Calculated properties

Q: What does harmonic transition-state theory on rev-vdW-DF2 give for the reaction Ir(CH2CHCHCH2)(Cp)* → Ir(CH2CHCCH2)(Cp)* + H* on Ir(211) precovered with 1.6 (Cp) per nm² (1.82 nm² cell) (remark: this method missed its lab check on clean surfaces' barriers; may be too fast, as any rise to the separated fragments isn't counted)?
A: The log10 of the forward rate constant in s⁻¹ (200 °C) is 4.2, the log10 of the forward rate constant in s⁻¹ (300 °C) is 5.7, the log10 of the forward rate constant in s⁻¹ (400 °C) is 6.7 and the log10 of the reaction probability per collision from the gas (300 °C, if the layer doesn't block it) is 0.0.